non-crystalline SiCN hydrogenated to 21 at.% H (cell formula Si46N32C26H28), reaction Si-C + H2O → Si-OH + H-C of one molecule with one Si-C bond, at one 1.91 Å bond picked for a low product, with the attacked Si bonded to 2 N and 2 C, and the leaving C to 1 H and 3 Si at angles of 84°, 114° and 122° to the bond, with the molecule beside it, before it reacts by r2SCAN+rVV10 (remark: the glass is a bond-switching model) → interatomic distance from the attacked Si center to the leaving-group C 1.91 Å, internuclear distance r between the attacked silicon and the oxygen of the attacking molecule 6.00 Å, d(O_molecule–H_transferred) 0.97 Å, leaving C–transferred H separation 5.01 Å
gas-phase dissociative ionization e⁻ + dmbd → CH3C(CH2)CCH2 + CH3⁺ + 2 e⁻, parent molecule: 2,3-dimethyl-1,3-butadiene by B2GP-PLYP-D3(BJ)//ωB97X-D3(BJ) (remark: this method's mean absolute error is over its lab check's limit) → thermochemical threshold at 0 K 13.58 eV
interstitial molecular O2 in amorphous In-Ga-Zn-O with In:Ga:Zn of 1:4:1, at the edge of a void, where it stays an S = 1 O2 molecule at net charge 0, neither O attached to a metal atom by DD-PBE0 (remark: a learned potential made the glass; not checked against measurements, and a related check on crystals missed; one site in one model) → (2−/0) level's depth below the conduction band minimum 1.28 eV, (1−/0) level's depth below the conduction band minimum 1.45 eV, (2−/1−) level's depth below the conduction band minimum 1.11 eV
N on O's site in amorphous In-Ga-Zn oxide (In:Ga:Zn = 1:1:2), at an O site originally bonded to In at 2.04 Å, Zn at 2.07 Å, Zn at 2.10 Å, In at 2.17 Å by r2SCAN (remark: a learned potential made the glass; not checked against measurements, and a related check on crystals missed; the RPA puts such levels lower in energy; one site in one model) → (1−/1+) level's depth below the conduction band minimum 0.54 eV
amorphous Si40C44H60 (SiC:H, [H] = 42 at.%), one triplet O2 molecule, lowest-energy solute site in one amorphous cell, centred 2.92 Å from the nearest atom of the solute-free host, minimum solute–host separation r(O–H) = 2.63 Å by r2SCAN on r2SCAN+rVV10 geometries (remark: not checked against measurements; the glass is a bond-switching model; the search can miss sites where the gas takes an electron or reacts) → dissolution energy (referenced to the free gas, negative if favorable) -0.11 eV
amorphous gallium-zinc oxide (1:2 Ga:Zn), Zn atom (bonded to 4 O; 3.75 Å from the defect) at interstitial H (charge -1; as a hydroxyl; nearest metals Zn at 2.5 Å, Zn at 2.7 Å, Zn at 2.8 Å, Ga at 2.9 Å and Ga at 3.0 Å) by HSE06 on r2SCAN geometries (remark: such values missed their lab check; a learned potential made the glass; it may ionize in a larger cell; metals trap two of the electrons, and in HSE06 such forms are almost never as stable as charge +1; the sign means little, as η is near 1) → C_Q (e²qQ/h) of ⁶⁷Zn -14.1 MHz
CH3OH* → CH3* + OH* on Ru(10-11) by RPBE//rev-vdW-DF2 → energy barrier for the surface reaction from the adsorbed initial state 1.56 eV, apparent activation energy relative to the gas-phase reactant 1.33 eV
monoclinic ZrO2 in P21/c, #14, Zr vacancy, charge -3, spin 1/2, about C1 symmetry, nucleus: Zr with 7 O at 2.06 to 2.28 Å, 4.08 Å from the atom with the most spin by r2SCAN on HSE06 geometries (remark: this charge is never the stable one; the isotropic part lacks core polarization; in a test radical the isotropic part was over 25% off the all-electron value) → Zr-91 spin-dipolar hyperfine constant A_dip (A∥ = A_iso + 2A_dip) -3.30 MHz
gas-phase dissociation Al(SiMe3)Cl2⁺ → AlCl2⁺ + SiMe3 by ωB97M-V//ωB97X-D3(BJ) (remark: not checked against measurements) → dissociation energy (T = 0 K) 2.32 eV
Si, Cu at an interstitial site next to a substitutional Zn atom, charge +1, spin 1, about C3v symmetry, nucleus: Si with 4 Si at 2.36 to 2.37 Å, 3.79 Å from the atom with the most spin, mean of 6 alike by HSE06 (remark: the ground state is unsure; probably depends on the cell's size; the isotropic part lacks core polarization) → Fermi-contact hyperfine coupling a for silicon-29 -4.74 MHz, anisotropic ²⁹Si hyperfine constant b (A∥ = a + 2b) -2.28 MHz
gas-phase reaction BHI2 → BHI + I by r2SCAN-D4//PBE0-D3(BJ) (remark: not checked against measurements) → BDE at 298 K 329.0 kJ mol⁻¹
hydroxylated α-Al2O3(0001), with 15.3 bridging OH per nm², surface O atom (bonded to 2 Al, and to Hf of the adsorbate; accepting an H bond from O; level with the adsorbate-free surface's top heavy atom) beside the adsorbed product of the step O-Hf(NEtMe)3* + H2O → O-Hf(NEtMe)2(OH)* + HNEtMe (earlier: Hf(NEtMe)4 binds at O-H and loses NEtMe as HNEtMe), coverage 0.73 per nm² by HSE06 ΔSCF on r2SCAN+rVV10 geometries (remark: its lab check passed, but had no case like this; the product may have lower forms) → O 1s XPS peak position on a binding-energy scale zeroed at the adsorbate-free surface's vacuum level and calibrated with one measured line 533.47 eV, ΔBE(O 1s) vs. the substrate peak -0.68 eV